Simulation summary

When the (010) face of PbBe₂Zr₂ [Cmmm] is calculated with RPA, on RPBE's structures, the adsorption energy of CO in the RPA is -2.23 eV. When the (100) face of B20 GaPt is calculated with RPA, on RPBE's structures, the adsorption energy of CO in the RPA is -0.94 eV. We ran RPA, on RPBE's structures on the (010) face of vanadium monoxide [Pmmn] (sites: 1) and found that its adsorption energy of CO in the RPA is -1.20 eV, its adsorption energy of H2O in the RPA is -0.79 eV and its adsorption energy of CO less that of H2O in the RPA is -0.41 eV. We ran RPA, on RPBE's structures on the (011) surface of Ti3Mo3B4 [Amm2] and found that its adsorption energy of CO in the RPA is -2.69 eV.